Calculated properties

Crystal & Space group & System & Theory & Remark & Result \\
\hline
ordered Hf₀.₅Zr₀.₅O₂ & Pc & complex of a La-on-Zr substitution and a W-on-Hf substitution, polar o-phase, (001) planes stacked Hf/Zr/Hf/Zr, q = +1 & DFT (r2SCAN) & such values missed their lab check & O 1s binding energy shift relative to defect-free bulk in the initial-state approximation (single atom 3.1 Å from the defect centre) 0.19 eV; O 1s binding energy shift relative to defect-free bulk in the initial-state approximation (single atom 3.2 Å from the defect centre) -0.19 eV; O 1s binding energy shift relative to defect-free bulk in the initial-state approximation (single atom 3.4 Å from the defect centre) 0.29 eV; O 1s binding energy shift relative to defect-free bulk in the initial-state approximation (single atom 3.5 Å from the defect centre) -0.14 eV; oxygen 1s initial-state core-level shift (CLS) in binding energy with respect to the pristine crystal, for the one atom with the lower value among 2 inequivalent types 3.7 Å from the center of the defect 0.45 eV; O 1s BE shift vs. defect-free bulk in the initial-state approximation (single atom 3.7 Å from the defect centre, higher-valued of 2 environments at this distance) 1.06 eV \\
monoclinic HfO2 & P21/c & C on O's site next to Sr on Hf's site, charge -2, on the O site with 3 Hf at 2.04 to 2.14 Å & DFT (r2SCAN) & such values missed their lab check & oxygen 1s initial-state core-level shift (CLS) in binding energy with respect to the pristine crystal, for the one atom with the lower value among 2 inequivalent types 3.1 Å from the center of the defect -0.74 eV; O 1s BE shift vs. defect-free bulk in the initial-state approximation (single atom 3.1 Å from the defect centre, higher-valued of 2 environments at this distance) -0.64 eV; O 1s binding energy shift relative to defect-free bulk in the initial-state approximation (single atom 3.5 Å from the defect centre) -0.55 eV; oxygen 1s initial-state core-level shift (CLS) in binding energy with respect to the pristine crystal, for the one atom with the lower value among 2 inequivalent types 3.9 Å from the center of the defect -0.85 eV; O 1s BE shift vs. defect-free bulk in the initial-state approximation (single atom 3.9 Å from the defect centre, higher-valued of 2 environments at this distance) -0.79 eV \\
monoclinic zirconia & - & complex of a Ge-on-Zr substitution and a Ta-on-Zr substitution, defect charge of -1 & DFT (r2SCAN) & such values missed their lab check & O 1s binding energy shift relative to defect-free bulk in the initial-state approximation (single atom 4.4 Å from the defect centre) -0.35 eV; O 1s binding energy shift relative to defect-free bulk in the initial-state approximation (single atom 5.6 Å from the defect centre) -0.26 eV \\
A-type lanthanum oxide & - & Cu-on-La substitution, defect charge of -2 & DFT (r2SCAN) & such values missed their lab check & initial-state O 1s core-level shift (CLS) in binding energy vs. pristine bulk, mean over 2 atoms 2.0 Å from the defect centre 0.21 eV; O 1s binding energy shift relative to defect-free bulk in the initial-state approximation (single atom 2.8 Å from the defect centre) -0.36 eV; O 1s binding energy shift relative to defect-free bulk in the initial-state approximation (single atom 2.9 Å from the defect centre) -0.52 eV; O 1s binding energy shift relative to defect-free bulk in the initial-state approximation (single atom 3.2 Å from the defect centre) -0.44 eV; initial-state O 1s core-level shift (CLS) in binding energy vs. pristine bulk, mean over 2 atoms 3.4 Å from the defect centre -0.48 eV; O 1s binding energy shift relative to defect-free bulk in the initial-state approximation (single atom 3.9 Å from the defect centre) -0.17 eV \\
β-gallium oxide & - & complex of an In-on-Ga substitution and a Mg-on-Ga substitution, net charge -1, at the Ga lattice position having 6 O atoms 1.94 to 2.07 Å away & DFT (r2SCAN) & such values missed their lab check & oxygen 1s initial-state core-level shift (CLS) in binding energy with respect to the pristine crystal, for the one atom with the lower value among 2 inequivalent types 3.3 Å from the center of the defect -1.06 eV; O 1s BE shift vs. defect-free bulk in the initial-state approximation (single atom 3.3 Å from the defect centre, higher-valued of 2 environments at this distance) -0.43 eV; O 1s binding energy shift relative to defect-free bulk in the initial-state approximation (single atom 3.4 Å from the defect centre) -0.42 eV \\
α-alumina & R3̄c & complex of a Ga-on-Al substitution and the O vacancy, defect charge of -2 & DFT (r2SCAN) & such values missed their lab check & O 1s BE shift vs. defect-free bulk in the initial-state approximation (single atom 3.1 Å from the defect centre, higher-valued of 2 environments at this distance) -0.48 eV; oxygen 1s initial-state core-level shift (CLS) in binding energy with respect to the pristine crystal, for the one atom with the lower value among 2 inequivalent types 3.2 Å from the center of the defect -1.02 eV; O 1s BE shift vs. defect-free bulk in the initial-state approximation (single atom 3.2 Å from the defect centre, higher-valued of 2 environments at this distance) -0.72 eV \\